r²SCAN run on Cs2Li2SSe (space group P4mm) (remark: doubtful) finished: mean electron mass = 0.66 m_e